Computed values

Crystal & Space group & expt. & Theory & Remark & Formation energy [eV/atom] \\
\hline
VRuAuZn & F-43m & - & hybrid DFT (HSE06) & - & -0.15 \\
strontium cadmium tin silicide (SrCd2SnSi) & I4mm & - & DFT-LDA & - & -0.32 \\
calcium scandium sulfide (CaScS2) & P4/mmm & - & DFT (PBEsol) & - & -2.04 \\
CN2OS2 & P2_12_12_1 & - & DFT-LDA & doubtful: it includes the strain energy of another functional's geometry & 0.04 \\
Ru-Zn-Al compound Ru2ZnAl3 & Cmmm & - & DFT (PBEsol) & - & -0.51 \\
TiTaCu2 & P-6m2 & - & optB88-vdW & doubtful: it includes the strain energy of another functional's geometry & 0.18 \\
Fe8SbAs2P & Imm2 & - & hybrid DFT (HSE06) & doubtful: the cell isn't fully relaxed & -0.07 \\
ZrTe2S & P21/m & - & rVV10 & - & -0.87 \\
beryllium zinc selenide (BeZnSe2) & Cm & - & SG4 & doubtful: it includes the strain energy of another functional's geometry & -0.67 \\
geikielite (TiMgO3) & R-3 & formation enthalpy -375.8 kcal/mol, or -3.259 eV/atom (geikielite) & DFT (PBEsol) & - & -3.06 \\
magnesium tungsten oxide (MgWO4) & P2_1/c & MgWO4 (P2/c): formation enthalpy -345.2 kcal/mol (298 K) & DFT-LDA & - & -2.56 \\
actinium lutetium oxide (AcLu3O6) & Cm & - & optB88-vdW & doubtful: it includes the strain energy of another functional's geometry & -3.73 \\
ZnCa2SSe2 & Cmc2_1 & - & DFT (PBEsol) & - & -1.49 \\
lanthanum gallium telluride (LaGaTe2) & Pmc2_1 & - & PET-OMat-S (machine-learned potential) & - & -1.13 \\
B2NP & P-4m2 & - & DFT (PBEsol) & - & -0.38 \\
aluminum indium sulfide (AlInS2) & R-3m & - & TM & - & -0.81 \\
Pb4SeTe3 & P4/mmm & - & SevenNet-0 (machine-learned potential) & - & -0.46 \\
AlTlSrTeSe3 & Aem2 & - & DFT (PBEsol) & - & -0.89 \\
VWGeSi3 & Amm2 & - & DFT (PBEsol) & - & -0.39 \\
AlGa2P2As & P-3m1 & - & SG4 & - & -0.16 \\
zinc manganese tin oxide (ZnMn2SnO6) & R3 & - & DFT (r2SCAN) & - & -1.87 \\
lead mercury telluride (Pb3HgTe4) & Pm & - & DFT (r2SCAN) & - & -0.30 \\
Sr2PtZn & P4/mmm & - & hybrid DFT (HSE06) & doubtful: it includes the strain energy of another functional's geometry & -0.45 \\
Pb5S2Se3 & Immm & - & r2SCAN+rVV10+SOC & doubtful: it includes the strain energy of another functional's geometry & -0.58 \\
indium gallium aluminum nitride (InGa2Al2N5) & R3m & - & PET-OMat-S (machine-learned potential) & - & -0.71 \\
zirconium nickel boride (ZrNi2B2) & I4/mmm & - & rMS-RPBEl & - & -0.66 \\
sodium lead sulfide (Na2PbS2) & P-3m1 & - & MS2 & doubtful: it includes the strain energy of another functional's geometry & -0.90 \\
lanthanum yttrium gallium germanide (LaYGaGe) & Amm2 & - & DFT (PBEsol) & - & -0.79 \\
barium niobium tin oxide (Ba2NbSnO6) & Fm-3m & - & MACE-MPA-0 (machine-learned potential) & - & -2.60 \\
sodium lithium strontium phosphide (Na2Li2SrP2) & R-3m & - & DFT (r2SCAN) & - & -0.83 \\
Sr-Mg-Cd-Zn compound SrMgCd2Zn2 & P-3m1 & - & OFR2 & - & -0.21 \\
TlCu3O2 & P2 & - & DFT (r2SCAN) & - & -0.50 \\